Calculated properties

compound  space group  case  functional  remark  work function [eV]
Ru2Ir  P-3m1, #164  (10-10) face, 4.7 Å thick  v2-sregTM  -  5.19
LaAg4Al2  -  thin film exposing the (100) face, thickness ≈ 10 Å, indices referred to the ordered cell, Au substituted for the outermost Ag  HSE06  -  4.10
PtAg3  -  thin film exposing the (11-20) face, around 8 Å thick, {110} surface in the parent cubic setting, substitutional Mg on the outermost Ag sites  HSE06  -  3.56
Mo2P3As  Cm, #8  (010) face, 7.9 Å thick  HSE06  -  4.27
MgRh2Ni  I-4m2, #119  (100) face, 5.6 Å thick  HSE06  -  4.37
Sc6GeS5  C2/m, #12  (010) face, 11.0 Å thick  HSE06  -  2.85
VFe2Pd6  Fmmm, #69  (010) face, 11.2 Å thick  r2SCAN  doubtful  4.53
ScZrPSe  R3m  (11-20) surface, 3.7 Å film  v2-sregTM  -  4.02
MgOsO4  Cmmm, #65  (010) face, 16.2 Å thick  r2SCAN  -  5.98
NiGe  -  thin film exposing the (10-10) face, about 10 Å thick, with ruthenium in place of the outermost nickel  r2SCAN  -  4.40
La2PtSi2  C2/m, #12  (010) face, 6.4 Å thick  TM  -  3.42
CaAg2Ga  Pnma, #62  (100) face, 3.9 Å thick  LDA  -  3.08
Hf4CuZn3  P4/mmm, #123  (110) face, 9.1 Å thick  r²SCAN+D3(BJ)  -  4.27
CoTe  P4/nmm, #129  nanosheet, 3 monolayers  LDA  -  4.33
Sc2Pt5Zn  Pbam, #55  (100) face, 5.6 Å thick  HSE06  -  3.84
TaPd  P4/nmm, #129  (100) face, 4.9 Å thick  PBEsol  -  4.27
HfPdCuSi2  I-4m2  (100) surface, 7.5 Å film  HSE12s  -  4.27
CaAg2Zn2  I4/mmm, #139  (100) face, 8.3 Å thick  HSE06  -  3.62
In5P3As2  R-3m, #166  (11-20) face, 3.9 Å thick  LDA  -  4.88
V5Mo7  C2/m, #12  (100) face, 12.9 Å thick  HSE12s  -  4.64
Zr2TaTe6  C2/m  sheet, 1 layer  rev-vdW-DF2  -  4.79
Pd7Ag6  R-3m, #166  (10-11) face, 13.3 Å thick  HSE12s  -  4.48
Sc4RhPd2Au  R-3m  (10-10) surface, 4.0 Å film  r2SCAN  -  3.24
Mg3Ge2  P43212, #96  (100) face, 8.0 Å thick  r²SCAN+SOC  -  3.84